According to HSE06, SrIrAl4Si2 (P4/mmm, No. 123) has a formation enthalpy of -0.62 eV/atom.
At the SOGGA level, In5Al2AsSb6 (R3m, No. 160) (remark: doubtful: it includes the strain energy of another functional's geometry) shows a formation enthalpy of -0.03 eV/atom.
At the LDA level, LiCo6P4 (P-6m2, No. 187) shows a formation enthalpy of -0.81 eV/atom.
According to r2SCAN, InAl2GaN2Sb2 (Pm, No. 6) has a formation enthalpy of -0.30 eV/atom.
According to PBEsol, La3As2S (P-3m1) has a formation enthalpy of -1.79 eV/atom.
According to LAK, Sn2GeSi (C2/m) (remark: doubtful: it includes the strain energy of another functional's geometry) has a formation enthalpy of 0.15 eV/atom.
At the rSCAN level, Mg2Hg4SeS5 (Cm, No. 8) (remark: doubtful: it includes the strain energy of another functional's geometry) shows a formation enthalpy of -0.67 eV/atom.
At the r2SCAN level, ScPdAg4 (F-43m, No. 216) shows a formation enthalpy of -0.11 eV/atom.